{"compound": "fluorinated m-HfO2(-111) (18.3 F/nm²)", "system": "recoil ejection of HfF5 from the surface, kick along the outward normal to the group HfF5 as a whole with ligands that it shared with its neighbours, which has 3 Hf-O and 7 F-Hf bonds to the surface and whose Hf lies 1.78 Å below the highest atom, 1.31 nm² cell at 0 K, one trajectory after a recoil of 11.4 eV", "method": "r²SCAN molecular dynamics", "remark": "may be off, as the trajectory didn't conserve energy well", "off-normal angle of the HfF4 trajectory as it gets clear of the surface [°]": 53, "E_trans,∥(HfF4) on clearing the surface [eV]": 0.90, "rovibrational kinetic energy of HfF4 as it clears the surface [eV]": 1.01, "E_kin of the slab at the instant the ejected HfF4 clears the surface [eV]": 3.01, "Δr_max of the slab atoms as the ejected HfF4 comes clear [Å]": 1.21}
{"compound": "S/Mo(110) at a coverage of 1.2 atoms/nm²", "system": "recoil ejection of MoS from the surface, kick along the outward normal to the group MoS as a whole with ligands that it shared with its neighbours, which has 10 Mo-Mo and 3 S-Mo bonds to the surface and whose Mo lies 1.66 Å below the highest atom, 0.84 nm² cell at 0 K, one trajectory after a recoil of 10.77 eV", "method": "r²SCAN molecular dynamics", "emission angle with respect to the normal at the moment the molybdenum escapes the surface [°]": 7, "E_kin,∥(Mo) on clearing the surface [eV]": 0.00, "total kinetic energy of the slab atoms at the moment the Mo comes clear [eV]": 1.96, "largest slab-atom displacement at the moment the ejected Mo comes clear [Å]": 0.81}
{"compound": "monolayer of MoS2, then modified (S replaced by 2 O: 2.9 per nm²)", "system": "recoil ejection of MoO from the surface, kick along the outward normal to the group MoO as a whole, which has 1 Mo-S and 3 Mo-O bonds to the surface and whose Mo lies 1.53 Å below the highest atom, 1.40 nm² cell at 0 K, one trajectory after a recoil of 9.188 eV", "method": "r²SCAN molecular dynamics", "off-normal angle of the MoO3S trajectory as it gets clear of the surface [°]": 27, "E_trans,∥(MoO3S) on clearing the surface [eV]": 0.23, "rovibrational kinetic energy of MoO3S as it clears the surface [eV]": 0.53, "E_kin of the slab at the instant the ejected MoO3S clears the surface [eV]": 0.88, "Δr_max of the slab atoms as the ejected MoO3S comes clear [Å]": 0.49}
{"compound": "reconstructed OH-terminated amorphous SiO2 after addition of HCl at 0.7 per nm²", "system": "recoil ejection of H from the surface, kick along the outward normal to the H atom and not to its ligands, which has 1 H-Cl bond to the surface or its ligands and lies 0.71 Å below the highest atom, 1.45 nm² cell at 0 K, one trajectory after a recoil of 6.091 eV", "method": "r²SCAN molecular dynamics", "remark": "a learned potential made the glass", "emission angle with respect to the normal at the moment the hydrogen escapes the surface [°]": 68, "E_kin,∥(H) on clearing the surface [eV]": 1.11, "total kinetic energy of the slab atoms at the moment the H comes clear [eV]": 0.19, "largest slab-atom displacement at the moment the ejected H comes clear [Å]": 0.13}